Simulation summary

harmonic transition-state theory on optB88-vdW//rev-vdW-DF2 gives the reaction TaCp2N* → TaCpN* + (Cp)* on N-terminated ε-TaN(10-11) (remark: the same calculation in rev-vdW-DF2 missed its lab check on barriers; an adsorbate's ring lies on the surface, and has nearly left its metal) a log10 of the rate constant of the forward reaction in s⁻¹ at 200 °C of 10.7, a log10 of the rate constant of the forward reaction in s⁻¹ at 300 °C of 11.1 and a log10 of the rate constant of the forward reaction in s⁻¹ at 400 °C of 11.4.
harmonic transition-state theory on r2SCAN+rVV10//rev-vdW-DF2 gives the reaction NH2NH* → NHNH* + H* on Rh(100) (remark: the same calculation in rev-vdW-DF2 missed its lab check on barriers) a log10 of the rate constant of the forward reaction in s⁻¹ at 200 °C of 8.0, a log10 of the rate constant of the forward reaction in s⁻¹ at 300 °C of 8.9, a log10 of the rate constant of the forward reaction in s⁻¹ at 400 °C of 9.5 and a log10 of the backward rate constant in site⁻¹ s⁻¹ at 300 °C and unit coverages of 0.2.
harmonic transition-state theory on rev-vdW-DF2 gives the reaction SiH3CH3* → SiH2CH3* + H* on Si-terminated PtSi(011) (axes b < a < c) precovered with 4.4 PF3 per nm² (A = 1.58 nm²) (remark: this method missed its lab check on clean surfaces' barriers; the layer rearranges into a lower form than its reference; the layer has a lower arrangement that the search missed; counts from the reactant's rearranged layer; the search may have missed a lower arrangement of the layer) a log10 of the rate constant of the forward reaction in s⁻¹ at 200 °C of 4.6, a log10 of the rate constant of the forward reaction in s⁻¹ at 300 °C of 5.7 and a log10 of the rate constant of the forward reaction in s⁻¹ at 400 °C of 6.4.
harmonic transition-state theory on optB88-vdW//rev-vdW-DF2 predicts that the reaction RhCl3* → RhCl2* + Cl* on Al/Rh-terminated RhAl(110) precovered with 11.9 H per nm² (1.01 nm² cell) (remark: the same calculation in rev-vdW-DF2 missed its lab check on clean surfaces' barriers; it may split as it lands; may be too fast, as any rise to the separated fragments isn't counted) has a log10 of the rate constant of the forward reaction in s⁻¹ at 200 °C of 7.9, a log10 of the rate constant of the forward reaction in s⁻¹ at 300 °C of 8.8 and a log10 of the rate constant of the forward reaction in s⁻¹ at 400 °C of 9.4.